Calculated properties

DFT (PBEsol) predicts that neutral Sc_Ni in ScNi2P2 (I4/mmm, tetragonal) (25-site supercell, all Δμ = 0 relative to the elemental phases) has a ΔEf of 1.97 eV.